Relaxed structures from a DFT study of interstitial Ru in GaAl7N8 (Cm)

They can include metastable forms and reference structures, such as a clean host or a free molecule. Learned potentials proposed many of the starting structures, and made any amorphous part.

A periodic cell (Al28Ga4N32Ru, charge +2), relaxed in r2SCAN with forces of up to 0.17 eV/Å left:
65
Lattice="-5.0094 -6.2314 -5.3961 5.0094 -6.2314 5.3961 -5.0098 -6.2314 5.3975" pbc="T T T"
Al -4.956 -7.794 -2.647
Al -2.373 -3.341 -1.937
N -4.37 -9.362 -1.822
Al -2.484 -9.308 -1.797
Al -2.511 -6.275 -1.801
N -4.406 -6.225 -1.784
Al -7.516 -9.372 -1.743
Al -5.071 -12.414 0.025
N -6.973 -9.363 0.044
N -1.907 -9.353 -0.002
Al -0.005 -9.355 -0.004
Ga -5.022 -9.348 0.009
Al -5.012 -6.24 0.013
N -1.961 -6.231 -0.007
Ga -0.015 -6.231 -0.009
N -1.937 -3.096 -0.006
Al -7.535 -10.945 0.873
N -4.393 -10.935 0.913
Al -2.519 -10.889 0.907
N 0.592 -10.89 0.916
N -4.419 -7.763 0.929
Al -2.525 -7.796 0.888
N 0.597 -7.823 0.902
Al -2.515 -4.687 0.907
N 0.587 -4.633 0.915
N 0.585 -1.591 0.937
N -6.85 -11.045 2.626
Al -0.068 -7.797 2.627
N -6.902 -14.019 2.685
Al -5.009 -14.024 2.727
Al -4.96 -10.949 2.686
N -1.908 -10.91 2.702
Al -0.013 -10.934 2.692
Al -5.008 -7.791 2.703
N -1.934 -7.797 2.684
N -1.905 -4.668 2.703
Al -0.01 -4.649 2.692
N -1.833 -14.029 2.862
N 0.635 -9.371 3.531
Al 2.613 -6.004 3.461
N -4.397 -15.571 3.605
N -4.362 -12.48 3.566
N -4.455 -9.36 3.588
Al -2.54 -9.348 3.568
N -4.419 -6.226 3.55
Al -2.513 -6.237 3.574
N 0.605 -6.217 3.574
Al -2.481 -12.445 3.656
Ru 1.755 -7.795 4.496
N -1.909 -12.45 5.443
Ga -0.082 -9.422 5.422
Al -5.003 -9.337 5.393
N -1.993 -9.332 5.363
N -1.932 -6.251 5.368
N 3.02 -6.25 5.388
Ga -5.005 -6.244 5.391
Al -2.534 -14.018 6.294
Al -2.532 -10.88 6.268
N 0.621 -10.945 6.312
Al -2.521 -7.787 6.299
N 0.625 -7.759 6.337
Al 2.615 -7.787 6.569
N -1.838 -10.777 8.018
N -1.94 -14.019 8.123
Al 0.05 -10.872 8.085

A periodic cell (Al28Ga4N32Ru, charge +1, atomic moments summing to 0.9 μB), relaxed in r2SCAN:
65
Lattice="-5.0094 -6.2314 -5.3961 5.0094 -6.2314 5.3961 -5.0098 -6.2314 5.3975" pbc="T T T"
Al -4.96 -7.797 -2.654
Al -2.365 -3.259 -1.981
Al -7.524 -9.373 -1.757
N -4.378 -9.363 -1.824
Al -2.496 -9.334 -1.787
Al -2.522 -6.251 -1.793
N -4.411 -6.227 -1.79
N -6.97 -9.376 0.021
Ga -5.02 -9.351 0.004
N -1.899 -9.361 0.003
Al 0.001 -9.371 0.017
Al -5.007 -6.229 0.004
N -1.956 -6.224 -0.002
Ga -0.012 -6.215 0.017
N -1.948 -3.094 -0.009
Al -0.01 -3.097 -0.011
Al -5.054 -12.446 0.051
Al -7.53 -10.948 0.875
N -4.395 -10.932 0.916
Al -2.521 -10.901 0.897
N 0.596 -10.912 0.913
N -4.38 -7.759 0.89
Al -2.503 -7.796 0.878
N 0.61 -7.822 0.895
Al -2.516 -4.673 0.897
N 0.595 -4.614 0.917
N 0.594 -1.593 0.934
N -6.85 -11.021 2.635
Al -0.053 -7.801 2.629
N -6.939 -14.021 2.725
Al -4.961 -10.944 2.694
N -1.916 -10.916 2.692
Al -0.019 -10.942 2.686
Al -4.966 -7.791 2.662
N -1.925 -7.798 2.68
N -1.913 -4.663 2.694
Al -0.016 -4.648 2.691
Al -5.05 -14.021 2.815
N -1.836 -14.028 2.854
Al 2.616 -6.095 3.43
N 0.632 -9.404 3.47
N -4.399 -6.231 3.545
N 0.588 -6.192 3.542
N -4.407 -15.586 3.636
N -4.373 -12.463 3.605
Al -2.49 -12.444 3.645
N -4.435 -9.354 3.586
Al -2.522 -9.351 3.572
Al -2.495 -6.236 3.578
Ru 1.631 -7.807 4.518
N -1.902 -12.437 5.419
Ga -0.058 -9.372 5.449
N -1.976 -9.327 5.371
Ga -5.021 -6.259 5.38
N -1.923 -6.256 5.377
N 3.007 -6.257 5.384
Al -2.508 -14.018 6.258
Al -2.522 -10.878 6.272
N 0.617 -10.937 6.314
Al -2.512 -7.787 6.315
N 0.578 -7.731 6.509
Al 2.554 -7.781 6.569
N -1.835 -14.019 8.001
N -1.845 -10.809 8.034
Al 0.046 -10.877 8.092
